With DFT (r2SCAN), we obtain for Y5Ir2 (C2/c) a volume of 26.4 Å³/atom.
With DFT (r2SCAN), we obtain for CaLa2Si2Te2 (P-3m1) a formation energy of -1.39 eV/atom.